| Formula | Symmetry | System | Method | Remark | Result |
|---|---|---|---|---|---|
| HgCu₂GeSSe₃ | No. 8 | (010) surface, 12.1 Å thick film | PET-MAD-S 1.6 (machine-learned potential) | - | surface energy 0.47 J m⁻² |
| TaTi₂Ge₆ | No. 21 | (001) surface, 13.5 Å thick film | rev-vdW-DF2 | - | DOS near E_F (about ±0.2 eV) 0.674 states/eV per atom |
| GeSe | No. 44 | (100) surface, 11.3 Å thick film | HSE06 | - | mean NN distance 2.498 Å; slab thickness between the outermost nuclei 9.781 Å; closest atom–atom distance 2.250 Å |
| TaV5N10 | Cm | - | MACE-MPA-0 (machine-learned potential) | - | atomic volume 11.0 Å³/atom |
| RaCdSbF | P4/nmm | neutral Cd vacancy, 32-atom cell, from the pure elements | HSE06 | doubtful: it includes the strain energy of another functional's geometry | energy of formation 1.93 eV |
| Cu₃Ni₂Pt | No. 156 | (112̄0) surface, 7.8 Å thick film | HSE06 | doubtful | electron work function 4.27 eV |
| Nb₃TiC₂P₂ | No. 156 | (112̄0) surface, 8.1 Å thick film | r2SCAN+SOC | - | electron work function 4.04 eV |
| SrGe₂I₆ | No. 12 | - | HLE16 | doubtful | orientationally averaged effective hole mass (harmonic average) 1.890 m_0 |
| AlGa₂Ca₅ | No. 69 | neutral missing Ca atom (14-fold site), supercell size: 32 atoms | HISS | - | DOS near E_F (about ±0.4 eV) 0.485 states/eV per atom |
| Cu2SnS2Se | Cmc21 | (110) surface, 5.8 Å film | HSE06 | - | calculated E_g 1.51 eV |
| Au₃Pd₁₂Mo | No. 123 | Ni at the Au position (site 2 of 2), sublattice concentration 1/6 | WC | - | DOS near E_F (about ±0.4 eV) 1.173 states/eV per atom; degree of spin polarisation around E_F -8.10 %; maximum spin magnetic moment on a single atom 0.758 μB |
| MnCoGe | P63/mmc | (10-10) surface, 7.0 Å film | r2SCAN | - | magnetization M 1.55 Bohr magnetons per atom |
| Al₆Ag | No. 139 | neutral missing Al atom (site 1 of 3), supercell size: 35 atoms | r2SCAN | doubtful | DOS near E_F (about ±0.4 eV) 0.307 states/eV per atom |
| TlHg₂CsSe₄ | No. 23 | - | PBEsol+D3(BJ) | - | atomic volume 30.5 Å³/atom |
| PbThI₆ | No. 163 | Br at the I position, sublattice concentration 1/24 | r2SCAN | - | calculated largest gap near E_F 2.755 eV; calculated ε(lowest unoccupied) − ε(highest occupied) 2.755 eV |
| LuB₁₂ | No. 225 | - | r2SCAN | - | DOS near E_F (about ±0.4 eV) 0.071 states/eV per atom |
| VMo₃S₃Te₅ | No. 1 | W at the Mo position (site 1 of 3), sublattice concentration 1/6 | PET-OMat-S (machine-learned potential) | doubtful: it includes the strain energy of another functional's geometry | substitution energy 0.41 eV |
| Ga4SeSTe4 | Cm | - | GLLB-SC | - | orientationally averaged effective hole mass (harmonic average) 0.364 m_0 |
| NiV₅ | No. 65 | - | HSE06 | doubtful: it includes the strain energy of another functional's geometry | formation energy -0.05 eV per atom |
| GaRh₅Mg₂B₂ | No. 127 | Pb at the Ga position, sublattice concentration 1/4 | rev-vdW-DF2 | doubtful: it includes the strain energy of another functional's geometry | substitution energy 2.11 eV |
| InCuPtHf | No. 216 | - | PET-OMat-S (machine-learned potential) | - | modulus of rigidity (Hill average) 35.31 GPa; isotropic Young's modulus in the Voigt–Reuss–Hill (VRH) scheme 98.04 GPa; elastic stiffness c11 161.4 GPa; elastic stiffness c12 138.8 GPa; elastic stiffness c44 72.06 GPa; Poisson's ratio ν_H in the Hill approximation 0.388 |
| SnCd₄S₅ | No. 139 | neutral missing Cd atom (site 1 of 2), supercell size: 50 atoms | r2SCAN | - | mean outward displacement of first-shell atoms from the defect site 0.152 Å; maximum host-atom displacement Δr_max 0.193 Å |
| GdZnAsO | P4/nmm | (100) surface, 3.9 Å film | PBEsol | - | maximum spin magnetic moment on a single atom 6.788 μB |
| skippenite (Bi2Se2Te) | R-3m | C substituting for Se, 1 in 14 | MACE-MPA-0+D3(BJ) (machine-learned potential) | - | substitution energy 4.58 eV |
| AlAgZr | No. 107 | - | r2SCAN | - | DOS near E_F (about ±0.2 eV) 0.432 states/eV per atom; mean Fermi velocity ⟨v_F⟩ 4.903 10⁵ m/s |
| Pt13Ni3 | Amm2 | neutral Pt vacancy (site 6 of 7), 32-atom cell, Ni-rich | HSE06 | doubtful: it includes the strain energy of another functional's geometry | energy of formation 0.21 eV |
| Al₂GaInB₂As₆ | No. 6 | - | r2SCAN | - | orientationally averaged effective hole mass (harmonic average) 0.190 m_0; ΔH_mix relative to InAlBAs₃ (Pm) and GaAlBAs₃ (Pm) 2.718 meV per atom |
| SnGa₂I₆ | No. 146 | free-standing 2D crystal, 1L | MS0 | - | calculated direct gap E_g,dir 2.649 eV |
| Sr3Cu2Ge3 | Cmcm | neutral Ge interstitial, 32-atom cell, from the pure elements | PBEsol | doubtful: it relaxed to a cell whose proportions differ from the given one's by over 8% | energy of formation 0.15 eV |
| GaAl₅Co₅ | No. 44 | - | PBEsol | - | formation energy -0.53 eV per atom |
| Ba2Mg4InGa3 | P-4m2 | Zn substituting for Mg (site 2 of 3), 1 in 16 | r2SCAN | - | substitution energy 0.09 eV |
| Mg2Zn3Te5 | I-4m2 | - | r2SCAN | - | atomic volume 30.6 Å³/atom |